{"compound": "Ti3BO", "space_group": "Pmn2_1", "system": "(1 2 1)-oriented surface", "method": "DFT-r2SCAN", "surface energy [J/m²]": 2.51}
{"compound": "ordered In0.5Al0.5Cl2", "space_group": "P2_1/c", "method": "DFT-HSE06", "calculated least direct gap [eV]": 5.06, "calculated band gap with spin-orbit coupling [eV]": 4.98}
{"compound": "Be3NbN3", "space_group": "P-6m2", "method": "DFT-r2SCAN", "net moment [μB per atom]": 0.00}
{"compound": "BiIn31Sn8S32", "space_group": "R3", "method": "HSEsol", "energy of formation [eV per atom]": -0.57}
{"compound": "copper(II) niobate", "space_group": "I222", "method": "r2SCAN+U", "energy of formation [eV per atom]": -2.49}
{"compound": "Nb2GaSi3", "space_group": "C2", "system": "(1 3 0)-oriented surface, slab: large", "method": "BEEF-vdW, on RPBE's structures", "adsorption energy of H by BEEF-vdW [eV]": -0.28}
{"compound": "Cs2AuGa7", "space_group": "R-3m", "method": "r2SCAN+rVV10", "density [g/cm³]": 5.42, "energy above competing phases [meV/atom]": 119, "cohesive energy [eV/atom]": 2.79, "states at Fermi level [per eV per atom]": 0.28}
{"compound": "LiBiO2(OH)2", "space_group": "C2/c", "method": "r2SCAN+rVV10", "energy of formation [eV per atom]": -1.26}
{"compound": "Ba3Ni2PtO9", "space_group": "P6_3/mmc", "method": "r2SCAN+U", "energy of formation [eV per atom]": -1.85}
{"compound": "Sc2HfPd2Sn", "space_group": "I4_1/amd", "method": "DFT-r2SCAN", "shear modulus [GPa]": 60, "Young's modulus [GPa]": 154}
{"compound": "NaIn3Se3", "space_group": "Pnnm", "system": "(0 1 0)-oriented surface", "method": "r2SCAN+rVV10", "remark": "may be polar", "surface energy [J/m²]": 0.57}
{"compound": "ordered CdSnSb1.5As0.5", "space_group": "C2", "system": "(0 0 1)-oriented surface", "method": "r2SCAN+rVV10", "surface energy [J/m²]": 0.62}
{"compound": "CoSc5Se5", "space_group": "C2/m", "method": "DFT-PBEsol", "volume [Å³ per atom]": 20.8}
{"compound": "YPtSn", "space_group": "F-43m", "method": "DFT-PBEsol", "density [g/cm³]": 9.45, "states at Fermi level [per eV per atom]": 1.09}
{"compound": "Ca12Cr11TaO48", "space_group": "C222", "method": "r2SCAN+U", "calculated band gap [eV]": 0.00}
{"compound": "barium monosulfide", "space_group": "P6_3/mmc", "expt.": "BaS (Fm-3m): formation enthalpy -110 kcal/mol (298 K)", "method": "DFT-r2SCAN", "energy of formation [eV per atom]": -2.42}
{"compound": "TiSnSeS2", "space_group": "Pnma", "method": "r2SCAN+rVV10", "volume [Å³ per atom]": 22.4}
{"compound": "Li3La(CN2)3", "space_group": "R3c", "method": "an estimate of Ce³⁺'s light (r2SCAN+U ΔSCF and a learned potential's force constants)", "estimated Stokes shift of Ce³⁺ [eV]": 0.26, "estimated width of each of Ce³⁺'s two emission bands at 300 K [meV]": 216}
{"compound": "ordered Sn0.5Si0.5O2", "space_group": "Cmcm", "system": "(1 1 1)-oriented surface", "method": "DFT-PBEsol", "surface energy [J/m²]": 1.16}
{"compound": "PtIn", "space_group": "P213", "method": "DFT-r2SCAN", "bulk modulus [GPa]": 157}
{"compound": "Ta2NbC3", "space_group": "Cmcm", "method": "DFT-r2SCAN", "energy of formation [eV per atom]": -0.69}
{"compound": "Ba16Ga6O", "space_group": "C2", "method": "DFT-r2SCAN", "net moment [μB per atom]": 0.01}
{"compound": "CdF2·2H2O", "space_group": "C2221", "system": "(100) surface", "method": "r2SCAN+rVV10", "surface energy [J/m²]": 0.48}
{"compound": "CsRbPt", "space_group": "P63/mmc", "system": "(11-23) surface", "method": "r2SCAN+rVV10", "remark": "perhaps lowered by a distortion", "surface energy [J/m²]": 0.37}